Calculated properties

According to transition-state theory on optB88-vdW//r2SCAN+rVV10, the reaction [S]* + Ta(NMe2)5 → NMe2* + [S]Ta(NMe2)4 (Ta(NMe2)5 = pentakis(dimethylamido)tantalum) at a full inhibitor layer of butanethiol (bound by BuSH → C4H9* + S* + ½ H2; 2.7 per nm²) on clean W(110) surface (1.48 nm² periodic slab, gas held at 10 Pa) (remark: not checked against measurements; with estimated vibrations) has a log10 of the forward rate constant from the adsorbed state (s⁻¹) at 250 °C of -13.0.